Task: estimate the DFT (r2SCAN) result for a Ga atom (bonded to 5 O; 3.92 Å from the defect) at an O vacancy (charge 0; the missing O was bonded to 1 Ga and 2 Zn; nearest metals Ga at 1.5 Å, Zn at 1.5 Å, Zn at 2.2 Å, Ga at 3.2 Å and Ga at 3.6 Å) in amorphous InGaZnO4 (remark: not checked against measurements; a learned potential made the glass; with the core hole its sign may differ).
Answer: Ga 1s binding energy shift in the initial-state approximation, relative to the Ga mean in the pristine film 0.23 eV and initial-state Ga 1s core-level binding energy shift relative to the same atom in the defect-free structure 0.03 eV